DFT (r2SCAN) gives the (112̄0) facet of CsBiSTe [R3m] (slab thickness = 13.0 Å) a calculated band gap of 1.94 eV.
HSE12s predicts that the (100) surface of BaPdGe3 [I4mm] (9.1 Å film) has a calculated band gap of 0.00 eV.
hybrid DFT (HSE06) predicts that the (001) facet of ZrTa₅Ru₆ [P2/m] (slab thickness = 20.4 Å) has a calculated band gap of 0.00 eV.
DFT (PBEsol) gives the (101̄0) facet of Hf₆GaP₂ [P6̄2m] (slab thickness = 6.2 Å) a calculated band gap of 0.00 eV.
HSEsol gives the (112̄0) facet of In₅NP₂Sb₂ [R3m] (slab thickness = 6.3 Å) (remark: doubtful: the cells may differ in a second way, such as a distortion that only some of them made, so their differences needn't come from the stated change) a calculated band gap of 1.04 eV.
HISS gives the (100) facet of LaScRhSi₂ [I4̄m2] (slab thickness = 4.2 Å) a calculated band gap of 0.00 eV.
DFT (r2SCAN) gives the (100) facet of Rb₂AgNbSe₄ [Fddd] (slab thickness = 4.5 Å) a calculated band gap of 0.00 eV.
hybrid DFT (HSE06) predicts that InGaAlAs3 [P3m1] has a calculated band gap of 0.98 eV.
hybrid DFT (HSE06) predicts that ordered Sb₈Te₀.₅Se₂.₅ [P2/m] has a calculated band gap of 0.00 eV.
HISS predicts that the (001) facet of BaY₃Ru [Pmma] (slab thickness = 19.9 Å) has a calculated band gap of 0.00 eV.
hybrid DFT (HSE06) gives the (10-11) surface of MgZrO3 [R-3] (8.8 Å film) a calculated band gap of 5.34 eV.
DFT (PBEsol) predicts that the (110) facet of Ag₈In₂Sn [C2/m] (slab thickness = 8.1 Å) has a calculated band gap of 0.00 eV.
vdW-DF-C09 predicts that the (110) facet of AgCu₂ [I4/mmm] (slab thickness = 7.7 Å) has a calculated band gap of 0.00 eV.
hybrid DFT (HSE06) predicts that HfV₃N₄ [Pm3̄m] has a calculated band gap of 0.00 eV.
GW (G₀W₀@r2SCAN) predicts that cadmium telluride (CdTe) [I4/m] has a calculated band gap of 1.60 eV. Experiment gives CdTe (phase not stated) a band gap of 1.5 eV (bulk crystal).
hybrid DFT (HSE06) gives the (100) facet of PtCu₂Al [I4̄m2] (slab thickness = 7.5 Å) a calculated band gap of 0.00 eV.